[r²SCAN+rVV10] Cl/Si(110), reaction AsH3(g) + Cl* → AsH2* + HCl(g) (exchange with a surface group; the two bonds swap partners) at a surface Si atom, lateral cell size 1.25 nm² (remark: not checked against measurements; includes the strain of a crowded layer): binding energy of the reactant to the surface (negative if bound) = -0.18 eV, reaction energy after byproduct desorption, relative to the separated reactants = 0.40 eV